Relaxed structures from a DFT study of interstitial Fe in MgZn3Se4 (P-43m)

They can include metastable forms and reference structures, such as a clean host or a free molecule. Learned potentials proposed many of the starting structures, and made any amorphous part.

A periodic cell (FeMg6Se24Zn18, charge +1, atomic moments summing to 2.8 μB), relaxed in r2SCAN:
49
Lattice="-5.7376 -5.7376 5.7376 -5.7376 5.7376 5.7376 -5.7376 0 -11.4751" pbc="T T T"
Zn -8.58 0.002 -8.626
Se -7.2 1.479 -7.232
Zn -8.578 -2.857 -5.752
Mg -11.355 0.01 -5.764
Mg -5.74 -0.015 -5.772
Zn -8.593 2.874 -5.761
Se -9.977 -4.277 -4.31
Se -12.882 -1.457 -4.265
Se -7.195 -1.466 -4.282
Se -9.97 1.488 -4.277
Se -12.916 4.284 -4.275
Zn -5.858 2.739 -3.005
Zn -8.601 -0.014 -2.892
Zn -2.889 -0.005 -2.872
Zn -11.457 2.864 -2.886
Zn -11.373 -2.951 -2.837
Zn -14.299 -0.003 -2.821
Se -7.229 -4.246 -1.5
Se -10.004 -1.457 -1.484
Se -4.283 -1.462 -1.478
Se -7.227 1.447 -1.47
Se -12.918 1.483 -1.474
Se -9.997 4.261 -1.487
Zn -8.621 -2.868 -0.025
Mg -11.462 0.007 -0.004
Mg -5.743 0.005 -0.007
Zn -8.616 2.861 -0.016
Se -10.003 -4.29 1.435
Se -12.955 -1.456 1.437
Se -4.237 1.465 1.437
Se -7.216 -1.474 1.454
Se -9.997 1.467 1.471
Se -7.234 4.257 1.475
Zn -8.629 -0.025 2.84
Zn -5.642 2.938 2.759
Zn -5.764 -2.856 2.856
Zn -14.346 -0.01 2.86
Zn -11.473 2.864 2.85
Se -7.204 -4.266 4.238
Se -10.149 -1.525 4.209
Se -4.241 -1.496 4.211
Se -7.145 1.524 4.262
Fe -8.521 -0.161 5.526
Mg -5.734 -5.727 5.717
Zn -8.615 -2.882 5.687
Mg -11.578 -0.006 5.711
Zn -8.575 2.957 5.716
Se -9.96 1.422 7.138
Se -9.995 -1.46 9.991

A periodic cell (FeMg6Se24Zn18, atomic moments summing to 2.1 μB), relaxed in r2SCAN:
49
Lattice="-5.7376 -5.7376 5.7376 -5.7376 5.7376 5.7376 -5.7376 0 -11.4751" pbc="T T T"
Se -7.188 -1.452 -9.956
Zn -8.588 0.002 -8.565
Se -10.003 -1.446 -7.172
Se -7.2 1.463 -7.166
Se -10.006 4.27 -7.181
Zn -8.615 -2.885 -5.72
Mg -11.479 0.007 -5.697
Mg -5.732 -0.014 -5.709
Zn -8.615 2.86 -5.718
Se -10.017 -4.274 -4.256
Se -7.238 -1.462 -4.265
Se -12.944 -1.465 -4.241
Se -10.026 1.486 -4.241
Zn -11.493 -2.889 -2.856
Zn -8.644 -0.018 -2.892
Zn -14.353 -0.007 -2.85
Zn -2.856 0.045 -2.837
Zn -11.469 2.873 -2.811
Zn -5.847 -2.711 -2.693
Se -10.03 -1.481 -1.458
Se -7.199 1.374 -1.483
Se -12.965 1.465 -1.456
Se -7.237 -4.278 -1.439
Se -4.221 -1.429 -1.415
Se -9.98 4.271 -1.432
Zn -8.65 -2.915 0.012
Mg -11.518 -0.028 0.017
Mg -0.007 0.003 0.008
Mg -5.674 0.032 0.056
Zn -8.594 2.931 0.098
Fe -8.448 0.545 0.575
Se -7.197 -1.51 1.402
Se -10.033 -4.271 1.512
Se -12.964 -1.504 1.507
Se -4.238 1.491 1.527
Se -7.18 4.332 1.518
Se -10.284 1.533 1.572
Zn -11.461 -2.846 2.915
Zn -5.7 -2.844 2.904
Zn -14.35 -0.005 2.873
Zn -5.751 2.872 2.889
Zn -8.604 0.062 2.963
Se -7.192 -4.227 4.289
Se -9.988 -1.464 4.31
Se -7.191 1.505 4.344
Zn -8.595 -2.865 5.777
Mg -11.461 0.029 5.752
Zn -8.591 2.887 5.807
Se -10.003 1.484 7.234

A periodic cell (FeMg6Se24Zn18, atomic moments summing to 2 μB), relaxed in r2SCAN:
49
Lattice="-5.7376 -5.7376 5.7376 -5.7376 5.7376 5.7376 -5.7376 0 -11.4751" pbc="T T T"
Se -7.225 -1.467 -9.973
Zn -8.615 -0.011 -8.584
Se -10.017 -1.446 -7.178
Se -7.212 1.457 -7.2
Zn -8.613 2.865 -5.779
Mg -11.516 -5.685 -5.678
Zn -8.611 -2.791 -5.674
Mg -11.472 0.043 -5.727
Mg -5.751 0.02 -5.71
Se -9.988 1.491 -4.255
Se -10.016 -4.222 -4.222
Se -7.2 -1.424 -4.208
Zn -11.452 2.886 -2.882
Zn -5.74 -2.866 -2.846
Zn -11.511 -2.821 -2.822
Zn -8.608 0.035 -2.832
Zn -2.887 0.022 -2.845
Se -4.281 -1.447 -1.457
Se -7.2 -4.221 -1.404
Se -9.998 -1.442 -1.449
Se -12.931 1.547 -1.36
Se -7.217 1.516 -1.448
Se -10.032 4.295 -1.447
Fe -14.21 -0.477 -0.51
Zn -8.597 -2.81 0.033
Mg -11.429 0.027 0.024
Mg -5.757 0.015 -0.001
Zn -8.64 2.9 0.012
Se -10.005 -4.236 1.471
Se -7.195 -1.442 1.508
Se -12.941 -1.347 1.549
Se -9.992 1.497 1.503
Se -4.26 1.458 1.459
Se -7.248 4.3 1.462
Zn -5.863 2.75 2.751
Zn -11.466 -2.87 2.877
Zn -5.732 -2.868 2.899
Zn -8.625 0 2.892
Zn -14.36 0.066 2.965
Se -4.554 4.239 4.222
Se -7.229 -4.242 4.282
Se -10.036 -1.444 4.286
Se -7.251 1.469 4.293
Zn -8.626 -2.846 5.725
Mg -11.469 0.03 5.783
Zn -8.626 2.9 5.753
Se -7.197 -1.467 7.171
Se -9.986 1.492 7.237
Zn -8.598 -0.044 8.568

A periodic cell (FeMg6Se24Zn18, charge +1, atomic moments summing to 2.9 μB), relaxed in r2SCAN:
49
Lattice="-5.7376 -5.7376 5.7376 -5.7376 5.7376 5.7376 -5.7376 0 -11.4751" pbc="T T T"
Se -7.227 1.468 -7.194
Zn -8.625 -2.793 -5.725
Mg -5.747 0.011 -5.728
Zn -8.613 2.839 -5.728
Se -7.198 -1.462 -4.256
Se -10.003 1.466 -4.261
Se -10.037 -4.245 -4.246
Zn -8.591 0.002 -2.868
Zn -2.884 0.004 -2.856
Zn -11.402 2.94 -2.924
Zn -11.564 -2.801 -2.795
Zn -5.649 2.818 -2.801
Se -7.202 -4.25 -1.468
Se -9.992 -1.477 -1.482
Se -4.284 -1.45 -1.46
Se -12.941 1.496 -1.47
Se -7.207 1.486 -1.476
Se -10.005 4.279 -1.448
Zn -8.598 -2.869 0.007
Fe -14.357 0.018 0.016
Mg -11.399 0.016 0.002
Mg -5.75 0.013 0.01
Mg -0.101 0.015 0.015
Zn -8.599 2.87 0.005
Se -10.004 -4.267 1.461
Se -12.922 -1.462 1.485
Se -7.217 -1.459 1.469
Se -1.504 -1.474 1.505
Se -9.987 1.486 1.483
Se -4.289 1.492 1.487
Se -7.227 4.294 1.467
Zn -5.846 2.817 2.816
Zn -5.769 -2.854 2.88
Zn -14.342 0.01 2.929
Zn -8.605 -0.006 2.871
Zn -2.902 0.014 2.881
Zn -11.465 2.871 2.875
Se -7.245 -4.241 4.276
Se -4.295 -1.453 4.273
Se -10.012 -1.438 4.287
Se -7.232 1.472 4.295
Se -4.31 4.272 4.276
Zn -8.636 -2.852 5.75
Mg -11.487 0.02 5.75
Mg -5.752 0.012 5.749
Zn -8.635 2.885 5.741
Se -7.23 -1.453 7.214
Se -10.032 1.5 7.219
Zn -8.639 0.019 8.566

A periodic cell (FeMg12Se48Zn36, charge +2, atomic moments summing to 3.7 μB), relaxed in r2SCAN with forces of up to 0.10 eV/Å left:
97
Lattice="5.7376 11.4751 5.7376 5.7376 5.7376 -11.4751 -5.7376 11.4751 -5.7376" pbc="T T T"
Zn 2.872 17.217 -14.185
Se 4.254 12.953 -12.94
Se 1.452 15.726 -12.915
Se 4.291 18.702 -12.917
Se 4.249 24.418 -12.915
Mg 5.741 11.5 -11.465
Mg 5.73 22.94 -11.465
Zn 2.884 14.357 -11.439
Mg -0.001 17.208 -11.446
Mg 5.738 17.21 -11.448
Zn 2.873 20.083 -11.435
Se 4.269 10.011 -10.029
Se 1.482 12.924 -10.001
Se 7.206 12.959 -10.001
Se -1.486 15.732 -9.991
Se 4.271 15.746 -9.986
Se 1.468 18.677 -9.995
Se 7.197 18.695 -10.007
Se 4.265 21.489 -9.995
Se 7.19 24.406 -9.985
Zn 0.104 14.429 -8.683
Zn 0.013 8.61 -8.617
Zn 2.905 11.481 -8.59
Zn 8.585 11.496 -8.596
Zn 5.743 14.352 -8.589
Zn 2.871 17.219 -8.602
Zn 8.571 17.229 -8.602
Zn 0.017 20.087 -8.597
Zn 5.726 20.08 -8.604
Zn 8.607 22.929 -8.602
Zn 2.861 22.961 -8.612
Zn 5.719 25.826 -8.61
Zn 5.644 8.699 -8.514
Se 4.272 7.181 -7.2
Se 1.508 9.987 -7.224
Se 7.225 9.995 -7.203
Se -1.477 12.943 -7.175
Se 4.284 12.944 -7.195
Se 1.482 15.745 -7.179
Se 7.201 15.756 -7.203
Se 4.265 18.682 -7.204
Se 9.979 18.709 -7.223
Se 1.468 21.494 -7.207
Se 7.197 21.49 -7.209
Se 4.274 24.422 -7.215
Zn 2.865 20.092 -5.769
Zn 2.908 8.618 -5.729
Fe -2.863 11.479 -5.73
Mg 0.146 11.471 -5.731
Mg 5.746 11.465 -5.733
Zn 2.909 14.351 -5.724
Zn 8.567 14.354 -5.728
Zn -2.864 14.523 -5.727
Mg 0.013 17.234 -5.737
Mg 5.731 17.22 -5.738
Mg 11.341 17.219 -5.736
Zn 8.577 20.09 -5.744
Mg 5.737 22.96 -5.75
Se 1.491 7.202 -4.287
Se -1.479 10.025 -4.277
Se 4.28 10.009 -4.258
Se -4.253 12.944 -4.281
Se 7.195 12.942 -4.268
Se 4.278 15.758 -4.259
Se 1.483 18.699 -4.261
Se 7.2 18.689 -4.27
Se 4.284 21.473 -4.286
Se 1.502 12.966 -4.247
Se 9.975 15.737 -4.249
Se -1.441 15.778 -4.237
Zn -0.141 19.97 -2.984
Zn 2.866 22.955 -3.009
Zn 2.894 5.765 -2.856
Zn 2.91 11.495 -2.86
Zn 5.737 14.344 -2.87
Zn 0.025 14.352 -2.856
Zn 2.858 17.192 -2.867
Zn 8.573 17.217 -2.862
Zn 0.141 8.493 -2.742
Se 1.45 4.3 -1.489
Se 4.281 7.222 -1.46
Se 1.488 10.037 -1.458
Se 4.277 12.96 -1.456
Se 7.198 15.749 -1.461
Se 1.466 15.751 -1.456
Se 4.289 18.666 -1.489
Se 1.483 21.504 -1.449
Zn 2.871 8.602 0
Mg 5.737 11.48 -0.01
Zn 2.863 14.343 0.002
Zn 8.611 14.346 -0.032
Mg 5.735 17.203 0.008
Zn 2.871 19.931 -0.002
Se 4.248 10.037 1.463
Se 7.193 12.97 1.453
Se 4.266 15.745 1.468
Zn 5.721 14.349 2.862

A periodic cell (FeMg12Se48Zn36, atomic moments summing to 2.1 μB), relaxed in r2SCAN:
97
Lattice="5.7376 11.4751 5.7376 5.7376 5.7376 -11.4751 -5.7376 11.4751 -5.7376" pbc="T T T"
Se 1.445 15.756 -12.972
Zn 2.842 14.314 -11.573
Zn 2.87 8.612 -11.479
Zn 2.877 20.087 -11.458
Mg 5.745 11.517 -11.45
Mg 0.034 17.226 -11.448
Se 4.289 15.767 -10.227
Se 4.28 9.999 -10.02
Se 1.462 12.952 -10.014
Se 7.188 12.998 -9.97
Se -1.488 15.758 -10.03
Se 1.51 18.676 -9.966
Se 4.277 21.508 -10.013
Zn 2.883 5.773 -8.599
Zn 5.746 8.624 -8.593
Zn 2.83 11.398 -8.634
Zn 8.589 11.51 -8.596
Zn -0.094 14.315 -8.631
Zn 0.016 20.078 -8.599
Zn 5.762 20.14 -8.604
Zn 2.864 22.958 -8.617
Zn 5.724 25.825 -8.617
Zn 5.789 14.451 -8.534
Zn 2.962 17.292 -8.514
Fe 3.353 14.868 -8.255
Se 4.292 7.219 -7.188
Se 1.445 9.985 -7.197
Se 7.22 10.016 -7.194
Se 4.236 12.818 -7.199
Se -1.505 12.929 -7.189
Se 1.315 15.722 -7.194
Se 7.297 15.801 -7.177
Se 4.312 18.797 -7.157
Se 1.463 21.508 -7.206
Se 7.234 21.516 -7.208
Se 4.265 24.421 -7.214
Mg 5.722 17.207 -5.766
Mg 0.01 5.756 -5.739
Zn -2.862 8.641 -5.722
Zn 2.88 8.613 -5.734
Mg 0.028 11.514 -5.731
Mg 5.779 11.467 -5.697
Zn -2.876 14.369 -5.735
Zn 2.95 14.441 -5.722
Zn 8.644 14.369 -5.719
Mg -0.025 17.271 -5.692
Zn 2.863 20.145 -5.712
Mg 5.725 22.947 -5.75
Se 1.474 7.224 -4.267
Se -1.455 10.04 -4.269
Se 4.284 10.006 -4.262
Se -4.265 12.966 -4.263
Se 1.503 12.998 -4.291
Se 7.216 12.98 -4.266
Se -1.487 15.777 -4.262
Se 10.018 15.773 -4.255
Se 1.488 18.705 -4.259
Se 7.201 18.688 -4.278
Se 4.302 15.791 -4.206
Se 4.269 21.512 -4.243
Zn 0.019 2.906 -2.861
Zn 2.869 5.752 -2.871
Zn 0.004 8.63 -2.875
Zn -2.867 11.484 -2.873
Zn 2.878 11.5 -2.901
Zn 0.005 14.37 -2.896
Zn -0.007 20.093 -2.871
Zn 5.725 20.071 -2.868
Zn 2.841 22.953 -2.859
Zn 5.761 14.365 -2.837
Zn 2.878 17.242 -2.835
Se 1.471 4.307 -1.456
Se -1.452 7.192 -1.508
Se 4.262 7.226 -1.465
Se 1.489 10.03 -1.491
Se -1.467 12.975 -1.488
Se 4.272 12.956 -1.475
Se 1.466 15.759 -1.471
Se 7.227 15.773 -1.463
Se -1.463 18.696 -1.464
Se 1.454 21.486 -1.462
Se 4.266 18.706 -1.442
Mg 0.077 11.567 -0.058
Mg 0.006 0.02 0.006
Zn 2.858 8.626 0.009
Mg 5.737 11.499 -0.004
Zn 8.598 14.346 -0.014
Zn 2.874 14.362 -0.012
Mg 0.009 17.232 -0.006
Se 4.28 10.023 1.458
Se 1.489 12.977 1.489
Se 7.203 12.962 1.47
Se 4.283 15.75 1.451
Se 1.471 18.7 1.465
Zn 2.883 17.216 2.835
Zn 2.922 11.512 2.867
Se 4.298 12.979 4.271

A periodic cell (FeMg12Se48Zn36, charge +1, atomic moments summing to 2.9 μB), relaxed in r2SCAN:
97
Lattice="5.7376 11.4751 5.7376 5.7376 5.7376 -11.4751 -5.7376 11.4751 -5.7376" pbc="T T T"
Mg 0.015 17.225 -17.188
Fe 2.886 20.064 -13.764
Se 1.458 15.711 -12.938
Se 4.274 24.446 -12.93
Mg -0.007 11.466 -11.46
Zn 2.87 14.32 -11.469
Mg 0.003 17.212 -11.487
Mg 5.725 22.938 -11.48
Mg 5.828 17.114 -11.328
Zn 2.853 20.093 -11.312
Se 4.233 10.031 -10.052
Se 1.464 12.941 -10.005
Se 4.239 15.717 -9.96
Se -1.465 15.751 -10.016
Se 1.441 18.661 -9.966
Se 7.237 18.694 -9.963
Se 4.277 21.5 -9.956
Se 7.197 24.403 -10.014
Zn 5.606 8.625 -8.626
Zn 2.858 11.478 -8.609
Zn 8.576 11.623 -8.628
Zn 0.001 14.352 -8.627
Zn 5.748 14.351 -8.571
Zn 2.857 17.206 -8.562
Zn 8.635 17.215 -8.57
Zn 5.738 20.067 -8.57
Zn 8.596 22.941 -8.608
Zn 2.853 22.966 -8.561
Zn 5.726 25.793 -8.613
Se 7.045 10.181 -7.263
Se 4.249 7.201 -7.199
Se 1.471 10 -7.22
Se -1.456 12.931 -7.238
Se 4.275 12.935 -7.213
Se 1.442 15.743 -7.187
Se 7.213 15.755 -7.19
Se 4.262 18.674 -7.187
Se 10.027 18.686 -7.182
Se 1.463 21.479 -7.188
Se 7.198 21.485 -7.2
Se 4.274 24.419 -7.186
Zn -2.879 14.343 -5.852
Mg 0.008 11.47 -5.76
Zn 2.891 14.352 -5.771
Zn 2.863 2.868 -5.732
Mg -0.002 5.734 -5.734
Zn 2.847 8.608 -5.738
Zn 8.613 14.374 -5.72
Mg -0.014 17.202 -5.705
Mg 5.733 17.207 -5.726
Zn 2.857 20.07 -5.725
Zn 8.585 20.074 -5.749
Mg 5.657 11.553 -5.601
Se 1.47 7.199 -4.271
Se -1.441 9.954 -4.32
Se 1.512 12.924 -4.316
Se 4.269 15.734 -4.272
Se 10.021 15.758 -4.259
Se 1.451 18.678 -4.254
Se 7.201 18.679 -4.271
Se 4.259 21.468 -4.265
Se 4.245 9.981 -4.236
Se -4.216 12.994 -4.228
Se 7.223 12.975 -4.234
Se -1.53 15.696 -4.228
Zn 2.879 5.745 -2.881
Zn 0.008 8.584 -2.869
Zn -2.848 11.324 -2.895
Zn 0.122 14.321 -2.892
Zn 2.869 17.205 -2.884
Zn 8.59 17.207 -2.876
Zn 0.013 20.11 -2.856
Zn 5.73 20.072 -2.871
Zn 2.859 22.938 -2.882
Zn 5.727 8.605 -2.829
Zn 2.865 11.475 -2.846
Zn 5.732 14.361 -2.842
Se 1.451 4.289 -1.501
Se -1.476 7.205 -1.478
Se 1.472 9.997 -1.467
Se -1.295 12.751 -1.522
Se 4.27 12.942 -1.463
Se 1.483 15.743 -1.459
Se 7.21 15.75 -1.459
Se 4.267 18.661 -1.48
Se 4.269 7.19 -1.443
Se 1.471 21.495 -1.448
Mg -0.001 5.75 -0.015
Zn 2.898 8.638 -0.001
Mg 5.738 11.48 0.007
Zn 2.889 14.341 0.01
Zn 2.86 20.046 -0.02
Se 1.444 7.264 1.425
Se 4.28 10.022 1.482
Se 7.206 12.944 1.468
Se 4.269 15.745 1.473
Zn 5.73 14.334 2.856

A periodic cell (FeMg12Se48Zn36, charge +3, atomic moments summing to 4.4 μB), relaxed in r2SCAN:
97
Lattice="5.7376 11.4751 5.7376 5.7376 5.7376 -11.4751 -5.7376 11.4751 -5.7376" pbc="T T T"
Zn 2.862 17.223 -14.145
Se 4.247 12.964 -12.959
Se 1.45 15.721 -12.922
Se 4.283 18.716 -12.924
Se 4.228 24.41 -12.903
Mg 5.736 11.509 -11.468
Mg 5.725 17.214 -11.451
Mg 5.735 22.934 -11.473
Zn 2.893 14.367 -11.439
Mg 0.007 17.215 -11.444
Zn 2.868 20.083 -11.425
Se 4.255 10.016 -10.041
Se 1.485 12.921 -10.01
Se -1.481 15.727 -9.992
Se 4.266 15.756 -9.984
Se 1.471 18.678 -9.989
Se 7.186 18.698 -10.013
Se 4.26 21.496 -10.003
Se 7.192 24.415 -9.991
Zn 0.198 14.516 -8.749
Zn 2.906 11.494 -8.586
Zn 8.564 11.496 -8.61
Zn 5.743 14.366 -8.593
Zn 2.895 17.248 -8.587
Zn 8.552 17.236 -8.608
Zn 0.02 20.086 -8.594
Zn 5.724 20.093 -8.615
Zn 2.857 22.958 -8.618
Zn 5.711 25.815 -8.608
Zn 5.551 8.758 -8.453
Se 4.259 7.168 -7.196
Se 1.513 9.978 -7.235
Se 7.218 9.984 -7.215
Se 4.29 12.949 -7.201
Se 1.502 15.764 -7.164
Se 7.198 15.761 -7.203
Se 4.277 18.703 -7.194
Se 9.969 18.72 -7.24
Se 1.472 21.496 -7.211
Se 7.199 21.498 -7.221
Se 4.268 24.418 -7.215
Se -1.49 12.908 -7.148
Zn 2.861 20.1 -5.775
Zn 8.565 20.093 -5.757
Mg 5.734 22.956 -5.761
Zn 2.911 8.626 -5.721
Fe -2.862 11.502 -5.732
Mg 0.222 11.486 -5.733
Mg 5.749 11.475 -5.735
Zn 2.925 14.35 -5.72
Zn 8.544 14.357 -5.723
Zn -2.868 14.555 -5.742
Mg 0.016 17.245 -5.731
Mg 5.731 17.22 -5.737
Mg 11.265 17.228 -5.735
Se 1.492 7.196 -4.298
Se 4.292 10.006 -4.262
Se -1.507 10.085 -4.323
Se -4.235 12.906 -4.321
Se 7.19 12.945 -4.262
Se 4.279 15.763 -4.254
Se 7.206 18.685 -4.277
Se 4.285 21.469 -4.281
Se 1.516 12.984 -4.232
Se 9.964 15.726 -4.242
Se -1.449 15.777 -4.24
Se 1.488 18.716 -4.243
Zn -0.242 19.889 -3.053
Zn 2.881 22.968 -3.05
Zn 2.906 5.768 -2.858
Zn 2.931 11.492 -2.87
Zn 5.726 14.339 -2.865
Zn 0.024 14.361 -2.857
Zn 2.859 17.187 -2.861
Zn 8.559 17.209 -2.862
Zn 5.758 20.07 -2.886
Zn 0.214 8.427 -2.681
Se 1.447 4.302 -1.497
Se 4.276 7.227 -1.455
Se 1.487 10.053 -1.466
Se 4.277 12.954 -1.452
Se 7.196 15.742 -1.464
Se 1.47 15.751 -1.459
Se 4.287 18.674 -1.491
Se 1.519 21.564 -1.4
Zn 2.865 8.622 -0.005
Mg 5.748 11.477 -0.017
Zn 2.858 14.334 -0.005
Zn 8.611 14.346 -0.04
Mg 5.73 17.193 0
Zn 2.881 19.916 0.002
Se 1.466 7.234 1.466
Se 4.246 10.052 1.465
Se 7.198 12.976 1.452
Se 4.262 15.739 1.457
Zn 5.718 14.356 2.853
Zn 2.876 17.186 2.853

A periodic cell (FeMg12Se48Zn36, charge +2, atomic moments summing to 3.7 μB), relaxed in r2SCAN:
97
Lattice="5.7376 11.4751 5.7376 5.7376 5.7376 -11.4751 -5.7376 11.4751 -5.7376" pbc="T T T"
Se 1.442 15.772 -12.98
Se 4.244 18.682 -12.947
Zn 2.87 14.352 -11.672
Mg -0.013 17.223 -11.487
Zn 2.877 20.106 -11.478
Se 4.296 9.975 -10.03
Se 1.471 12.943 -10.019
Se -1.492 15.763 -10.03
Se 4.279 15.755 -10.022
Se 1.439 18.713 -10.027
Se 7.209 18.683 -9.994
Se 4.271 21.485 -10.007
Zn 5.743 8.572 -8.6
Zn 2.879 11.3 -8.608
Zn -0.172 14.345 -8.602
Zn 5.918 14.345 -8.596
Fe 2.872 14.361 -8.609
Zn 2.871 17.401 -8.604
Zn 5.755 20.107 -8.614
Zn 2.867 22.945 -8.614
Zn 5.726 25.803 -8.629
Se 4.258 7.201 -7.213
Se 1.448 9.983 -7.186
Se 7.205 10.004 -7.226
Se -1.496 12.922 -7.185
Se 4.271 12.941 -7.191
Se 1.467 15.751 -7.186
Se 7.242 15.768 -7.183
Se 4.295 18.717 -7.179
Se 1.469 21.489 -7.206
Se 7.229 21.486 -7.21
Se 4.258 24.43 -7.213
Zn 8.602 20.054 -5.751
Mg 5.675 22.892 -5.809
Zn 2.869 8.58 -5.731
Mg 5.802 11.413 -5.671
Mg -0.015 11.461 -5.73
Zn 8.631 14.332 -5.721
Zn -2.897 14.352 -5.735
Mg 5.751 17.222 -5.727
Mg -0.063 17.282 -5.668
Zn 2.856 20.113 -5.722
Zn 2.864 14.342 -5.531
Se 1.462 7.2 -4.276
Se -1.477 9.995 -4.275
Se 4.247 10.005 -4.268
Se -4.274 12.94 -4.279
Se 7.207 12.956 -4.262
Se -1.474 15.727 -4.269
Se 10.01 15.744 -4.27
Se 1.487 18.685 -4.265
Se 7.208 18.687 -4.264
Se 4.273 21.489 -4.252
Se 1.435 12.915 -4.231
Se 4.296 15.766 -4.234
Zn 2.844 5.741 -2.872
Zn 0.004 8.606 -2.898
Zn 5.725 8.637 -2.853
Zn -2.862 11.481 -2.906
Zn -2.843 17.208 -2.854
Zn 8.603 17.201 -2.88
Zn -0.003 20.078 -2.872
Zn 5.722 20.059 -2.866
Zn 2.84 22.943 -2.876
Zn 2.877 11.463 -2.839
Zn 5.75 14.335 -2.833
Zn -0.015 14.359 -2.84
Zn 2.86 17.217 -2.84
Se 1.467 4.262 -1.483
Se -1.445 7.179 -1.499
Se 4.265 7.203 -1.489
Se 1.468 9.98 -1.471
Se 4.266 12.94 -1.465
Se 1.465 15.74 -1.464
Se 7.208 15.75 -1.468
Se -1.464 18.681 -1.468
Se 4.266 18.677 -1.462
Se 1.464 21.473 -1.477
Mg 0.069 11.544 -0.071
Mg 0.013 5.721 -0.013
Zn 2.889 8.609 -0.004
Mg 5.735 11.474 0.002
Zn 2.867 14.34 -0.007
Zn 8.578 14.336 -0.009
Mg 0.001 17.214 -0.001
Mg 5.729 17.203 -0.001
Zn 2.858 20.076 -0.012
Mg 0.001 22.939 -0.01
Se 1.493 7.18 1.449
Se 4.272 9.999 1.464
Se 7.202 12.942 1.465
Se 4.265 15.731 1.459
Se 1.467 18.682 1.463
Zn 2.867 17.203 2.829
Zn 2.9 11.484 2.857
Zn 5.732 14.336 2.856
Se 4.277 12.942 4.266

A periodic cell (FeMg12Se48Zn36, charge +2, atomic moments summing to 3.7 μB), relaxed in r2SCAN:
97
Lattice="5.7376 11.4751 5.7376 5.7376 5.7376 -11.4751 -5.7376 11.4751 -5.7376" pbc="T T T"
Zn 2.883 11.483 -14.312
Zn 0.025 14.343 -14.315
Se 1.487 15.749 -12.948
Se 4.265 18.665 -12.937
Mg 0.015 11.47 -11.472
Zn -2.853 14.337 -11.484
Zn 2.872 14.336 -11.487
Mg 0.004 17.21 -11.496
Zn 2.863 20.076 -11.476
Mg 5.754 22.946 -11.357
Se 4.269 10.004 -10.021
Se 1.481 12.943 -10.019
Se -1.459 15.743 -10.028
Se 4.276 15.74 -10.021
Se 1.47 18.681 -10.026
Se 7.199 18.666 -9.999
Se 4.263 21.459 -9.994
Zn 2.874 17.21 -8.65
Zn 2.883 5.736 -8.617
Zn 0.039 8.598 -8.619
Zn 5.717 8.614 -8.621
Zn -2.859 11.493 -8.634
Zn 2.872 11.471 -8.626
Zn 8.47 11.479 -8.62
Zn 0.012 14.349 -8.648
Zn 5.717 14.341 -8.618
Zn 5.756 20.093 -8.588
Zn 2.9 22.96 -8.597
Se 4.28 7.203 -7.224
Se 1.486 10.002 -7.226
Se 7.197 9.996 -7.204
Se -1.437 12.94 -7.228
Se 4.271 12.941 -7.222
Se 1.493 15.731 -7.243
Se 7.227 15.724 -7.233
Se 4.286 18.653 -7.225
Se 1.462 21.485 -7.23
Se 7.218 21.479 -7.204
Se 4.287 24.415 -7.203
Zn -2.963 14.24 -5.863
Mg 0.014 17.218 -5.866
Zn 2.984 20.178 -5.864
Zn 2.878 8.596 -5.761
Mg 0.014 11.451 -5.758
Mg 5.726 11.478 -5.752
Zn 2.878 14.342 -5.77
Mg 5.767 17.202 -5.753
Mg 0.04 5.728 -5.749
Zn -2.848 8.613 -5.723
Zn 8.611 20.072 -5.743
Zn 8.528 14.435 -5.634
Se 1.481 7.211 -4.285
Se -1.449 10.005 -4.275
Se 4.272 10.004 -4.29
Se 1.498 12.923 -4.299
Se 7.215 12.918 -4.273
Se -4.247 12.956 -4.258
Se 4.301 15.718 -4.292
Se 10.045 15.742 -4.268
Se -1.441 15.761 -4.256
Se 1.476 18.675 -4.255
Se 7.22 18.667 -4.284
Se 4.276 21.466 -4.266
Zn 0.019 2.866 -2.874
Zn 2.884 5.743 -2.913
Zn 0.011 8.592 -2.882
Zn 5.739 8.608 -2.907
Zn 2.874 11.443 -2.882
Zn -2.852 11.452 -2.884
Zn 0.014 14.19 -2.878
Zn 5.777 14.347 -2.862
Fe 0.036 17.208 -2.868
Zn 3.044 17.212 -2.864
Zn 0.018 20.246 -2.872
Se 1.479 4.293 -1.489
Se -1.451 7.213 -1.473
Se 4.264 7.222 -1.504
Se 1.476 10 -1.484
Se 4.274 12.944 -1.495
Se 1.476 15.749 -1.49
Se 7.232 15.738 -1.483
Se -1.439 18.669 -1.497
Se 4.305 18.699 -1.454
Se 1.505 21.509 -1.455
Mg 0.013 0.024 0.002
Mg -0.008 5.731 -0.009
Zn 2.871 8.605 -0.03
Mg 0.013 11.452 -0.013
Mg 5.753 11.487 -0.016
Zn 3.018 14.218 0.143
Se 1.459 7.225 1.441
Se 4.262 10.024 1.439
Se 7.212 12.947 1.456
Se 4.295 15.77 1.48
Se 1.502 18.696 1.487
Zn 2.893 11.483 2.881
Se 4.286 12.95 4.262
